Computed values

With r2SCAN+D3(BJ), we obtain for Al7GaS2Se3Te3 (space group Pm) an effective mass of electrons of 0.58 m₀. With DFT (PBE), we obtain for a Zn-for-Ga substitution (site 2 of 3) in Ga2Zr (space group Cmmm) (6.25% Zn) a density of states N(E) averaged over approximately E_F ± 0.4 eV of 0.388 states/eV per atom. Calculations on the (1 1 0) fluorite-type Al2Cu surface (space group Fm-3m) (6.1 Å film) with DFT (PBEsol) yield a nearest-neighbor distance averaged over all atoms of 2.478 Å, an extent of the slab's atomic coordinates along the surface normal of 4.066 Å and a minimum interatomic distance of 2.476 Å. With PBE+D3(BJ), we obtain for a nanosheet of ordered WS0.5Se1.5 (space group C2/m) (1 layer) a calculated electronic band gap of 1.66 eV. With DFT (PBE), we obtain for the (1 0 0) GeNiPdSi surface (space group Pmn2_1) (5.0 Å film) a density of states N(E) averaged over approximately E_F ± 0.2 eV of 0.368 states/eV per atom. Measurements on Ge (Fd-3m) find a surface energy of 1.06 J/m² ({111} implied). Calculations on the (10-10) surface of germanium (Ge) (space group P6_3/mmc) (10.3 Å film) with PET-MAD-S 1.6 (machine-learned potential) (remark: doubtful: the cells may differ in a second way, such as a distortion that only some of them made, so their differences needn't come from the stated change) yield a specific surface energy of 0.27 J m-2. With DFT (PBEsol), we obtain for the (0 1 0) C4HfMo2Zr surface (space group C2/m) (6.3 Å film) a nearest-neighbor distance averaged over all atoms of 2.082 Å, an extent of the slab's atomic coordinates along the surface normal of 4.731 Å and a minimum interatomic distance of 1.993 Å. With DFT (PBE), we obtain for a neutral H interstitial in MgZnO2 (space group P3m1) (36-atom cell) a largest host-atom relaxation distance of 0.767 Å. Calculations on the (1 0 0) ordered Mg0.6Zn0.4O surface (space group C2/m) (17.3 Å film) with rigid-ion Morse (force field) yield a specific surface energy of 2.78 J m-2. Calculations on the (0 0 1) delta-hafnium nitride surface (13.5 Å film) with PET-MAD-S 1.6 (machine-learned potential) yield a specific surface energy of 1.43 J m-2. Calculations on the neutral H interstitial in Li7Mg (space group P-6m2) (48-atom cell, Mg-rich) with r2SCAN meta-GGA yield a formation energy of -0.45 eV. Calculations on BC2ScZr (space group Cmcm) with LAK (remark: doubtful: it includes the strain energy of another functional's geometry) yield a formation energy per atom of -0.69 eV/atom.